{"compound": "rhombohedral CuI", "space_group": "R-3m", "method": "HSE06", "computed smallest valence-to-conduction band separation at the same k-point [eV]": 2.20, "experimental value": "CuI (F-43m): band gap 3.0 eV (approximate)"}
{"compound": "monoclinic Zn2P2O7", "space_group": "C2/c", "method": "r²SCAN+rVV10", "ρ [g/cm³]": 4.25, "ΔE vs. competing phases [meV per atom]": -20, "E_coh [eV per atom]": 4.99, "experimental value": "density 4.13 g/cm³ (α, single crystal, X-ray density, X-ray diffraction)"}
{"compound": "K2NiF4-type PbBa2O4", "method": "a calculation of effective masses (r²SCAN on HSE06's structure, without spin-orbit coupling)", "hole effective mass in the lightest direction [m0]": 1.88, "highest hole effective mass in any crystal direction [m0]": 2.15, "separation ΔE between the top valence band and the next lower band at the hole band edge [eV]": 0.05, "minimum CB to CB+1 separation ΔE_min around the CBM [eV]": 2.74, "minimum splitting between the top two valence bands near the VBM [eV]": 0.00}
{"compound": "orthorhombic CoMgSi2", "space_group": "Cmcm", "method": "PBE", "magnetization M [Bohr magnetons per atom]": 0.00}
{"compound": "MgH3SCl3", "space_group": "R3m", "method": "r2SCAN", "magnetization M [Bohr magnetons per atom]": 0.00}
{"compound": "trigonal GeBr2", "space_group": "P-3m1", "method": "r²SCAN+D4", "magnetization M [Bohr magnetons per atom]": 0.00}
{"compound": "tetragonal V2ZrHgO8", "space_group": "I-4m2", "system": "temperature: 300", "method": "Boltzmann equation in PET-OMat (on a structure that the potential relaxed and DFT didn't)", "thermal-conductivity-weighted median phonon mean free path at 300 K from the BTE with a machine-learning interatomic potential [nm]": 7.8}
{"compound": "NaBiSn2Te4", "space_group": "C2/m", "method": "r²SCAN+rVV10", "magnetization M [Bohr magnetons per atom]": 0.00}